We ran the study of a defect (r2SCAN, along one configuration coordinate) on Ca on Zr's site in Zr3TiO8 in I-42m and found that its FWHM of the defect emission band at 300 K is 0.73 eV and its HR factor of the defect is 28.4.
When SrZr(AsO₄)₂ in C2/m, No. 12 (non-spin-polarized) is calculated with r2SCANh, the calculated band gap E_g is 5.21 eV.